First-principles data

compound & symmetry & case & functional & remark & density of states within about 0.2 eV of the Fermi level [states/eV per atom] \\
\hline
Y3NiIn2Ga3 & P-62m & - & DFT (r2SCAN) & - & 0.370 \\
(11$\bar{2}$0) ScAu$_2$AgGa$_2$ surface & P$\bar{3}$m1 & 4.4 Å thick film & SOGGA & - & 0.627 \\
RhAu$_8$ & I4/mmm & - & N12 & - & 0.494 \\
Hf4C2AsTe & P-6m2 & - & rev-vdW-DF2 & - & 0.297 \\
La3V2N6 & I4/mmm & (101) surface, 7.6 Å film & DFT (PBEsol) & - & 0.311 \\
MgScCu$_2$ & - & (10$\bar{1}$0) slab, ≈11-Å-thick layer with the outermost Cu substituted by Ag, indices in the ordered crystal's lattice basis & DFT (PBEsol) & - & 0.757 \\
Ba4PtAg2 & C2/m & - & DFT (r2SCAN) & - & 0.573 \\
HfZrAsP & P-3m1 & (11-20) surface, 9.2 Å film & rev-vdW-DF2 & - & 0.468 \\
(001) NbNi$_2$ surface & I4/mmm & 15.6 Å thick film & DFT (PBEsol) & doubtful: the average over energy may be far from the value at the Fermi level itself, and can even change the other way & 0.752 \\
Pd$_2$AuCu$_2$ & - & (001) slab, film thickness ca. 9 Å, Miller indices {110} in the underlying tetragonal lattice, Zn substitution at the outermost Pd positions & DFT (PBEsol) & - & 0.408 \\
Co$_2$NiTe$_6$ & P$\bar{3}$1m & - & DFT (r2SCAN) & doubtful: the k-mesh, or the interpolation on it, may be too coarse & 0.431 \\
(100) YbAu$_2$Si$_2$ surface & I4/mmm & 10.6 Å thick film & r2SCAN+SOC & doubtful & 2.249 \\